the aqueous cleavage of the Si-N bond of SiCl(OH)2-NHSiH3 (a cluster model of nitride with leftover Cl) by HF with HCl, 3 further explicit waters, etchant at 1 mol/L, its parts already together, associative path; ωB97M-V/C-PCM//B3LYP-D4 (remark: this method missed its lab check; ωB97M-V's Si-N barriers are far below those from measured etch rates); Gibbs energy barrier at 25 °C (largest rise from the reactants or any minimum reached first) 39.7 kJ/mol; log10 of the Eyring rate per bond in s⁻¹ (25 °C, 1 mol/L of preassociated etchant) 5.8
the aqueous cleavage of the Si-Si bond of SiH2(OH)-SiH3 (a cluster model of silicon) by acid hydrolysis with H3O⁺, 3 further explicit waters, etchant at 1 mol/L, direct path with no adduct; DLPNO-CCSD(T)/CBS//B3LYP-D4 plus ωB97M-V/SMD solvation (remark: this method missed its lab check; probably too high, as the hydronium must stay beside the bond); Gibbs energy barrier at 25 °C (largest rise from the reactants or any minimum reached first) 163.3 kJ/mol; log10 of the Eyring rate per bond in s⁻¹ (25 °C, 1 mol/L of etchant) -15.8
Si-Ge bond oxidation by H2O2 + NH3 in water (SiGe, cluster model SiH(GeH3)(OH)-GeH3), extra explicit H2O: 3, etchant: 1 M and preassociated, oxidation: multistep; ωB97M-V/C-PCM//B3LYP-D4 (remark: this method missed its lab check; ωB97M-V's barriers for Ge and SiGe are far above those from measured etch rates); Gibbs energy barrier at 25 °C (largest rise from the reactants or any minimum reached first) 49.1 kJ/mol; log10 of the Eyring rate per bond in s⁻¹ (25 °C, 1 mol/L of preassociated etchant) 4.2
aqueous GeH2(SiH3)-SiH3 + HF2⁻ reaction (Ge–Si cleavage, SiGe cluster model), 6 additional explicit water molecules, 1 M etchant, direct pathway without adduct formation; r²SCAN-D4/SMD//B3LYP-D4 (remark: this method missed its lab check; ωB97M-V's barriers for Ge and SiGe are far above those from measured etch rates); Gibbs energy barrier at 25 °C (largest rise from the reactants or any minimum reached first) 161.7 kJ/mol; log10 of the Eyring rate per bond in s⁻¹ (25 °C, 1 mol/L of etchant) -15.5